Simulation summary

[DFT-HSE06] AgCu2PSe4 in I-42m, Br atom occupying a Se lattice site (remark: further charges may be stable): (0/−) acceptor level above the valence band = 0.58 eV, (0/−) acceptor level below the conduction band = 0.68 eV
[DFT-r2SCAN] L10-ordered AuFe: EFG Vzz (Au) = -3.06 ×10²¹ V/m², Au quadrupolar asymmetry parameter ηQ = 0.00, magnitude of the Au quadrupole coupling constant = 40.5 MHz, highest nuclear quadrupole resonance frequency of gold = 20.2 MHz
[r2SCAN+rVV10] orthorhombic FeSe2(101)/cubic Ge(110) interface: interface dipole Δ = 0.03 eV
[DFT-r2SCAN] Au6CuPt2 in C2/m: EFG Vzz (Pt) = -2.45 ×10²¹ V/m², Pt quadrupolar asymmetry parameter ηQ = 0.76
[DFT-r2SCAN] NiPdTe in Pnma: hyperbolic bandwidth = 0.00 eV
[HSE06+SOC] As2CaIn2 in R-3m, negative charge carriers (e⁻): highest power factor normalised by the relaxation time at 900 K = 49 ×10¹⁰ W/(m K² s)
[r2SCAN+rVV10 with HSE06 band edges] tetragonal PbClF(001)/tetragonal PbTiO3(100) interface (remark: this method missed its lab check): CBO (PbClF − PbTiO3) = -1.18 eV
[DFT-r2SCAN] Ba4CmIr3O12 in C2/m: density of states at the Fermi level with spin-orbit coupling = 0.18 per eV per atom
[r2SCAN+SOC] Cl6MoNaRb2 in Fm-3m: orbital moment per Cl atom (M ∥ c) = 0.002 μ_B, μ_orb of Cl (spins ∥ a) = 0.002 μ_B
[DFT-r2SCAN] In3Pt4SiY2 in P-4m2: EFG Vzz (Si) = -0.89 ×10²¹ V/m²
[r2SCAN with HSE06 band edges] Ba3O7Ti2 in Fmm2, Ba self-interstitial, in the growth that favours it most (remark: further charges may be stable): defect formation energy of the +2 charge state for EF at the valence band edge = -1.66 eV
[r2SCAN with HSE06 band edges] Y5ScN6 in C2/m, O on N's site, site 8j at 0.24 0.34 0.75, in the growth that favours it most (remark: further charges may be stable; Its formation energy is below zero at every Fermi level, so either the crystal takes up this defect in bulk, or a competing phase that would limit it isn't listed): defect formation energy of the 0 charge state for EF at the valence band edge = -0.66 eV
[r2SCAN+rVV10] tetragonal NbP(001)/monoclinic MgMoO4(110) interface (remark: this method failed a lab check: work of separation): work per unit area to separate the interface into two free surfaces = 0.49 J/m²
[HSE06+SOC] O12TeTl6 in R-3, hole carriers (remark: The holes are so heavy that they may hop rather than move in bands, which the calculation assumes): highest power factor normalised by the relaxation time at 300 K = 9.2 ×10¹⁰ W/(m K² s), highest power factor normalised by the relaxation time at 600 K = 11 ×10¹⁰ W/(m K² s), highest power factor normalised by the relaxation time at 900 K = 11 ×10¹⁰ W/(m K² s)
[DFT-r2SCAN] amorphous SiO2 with a Re3Mo overlayer (remark: a learned potential made the glass): unrelaxed work of separation = 1.652 J/m²
[DFT-HSE06] Br2I2K2Ni in Fmmm: calculated Eg = 2.10 eV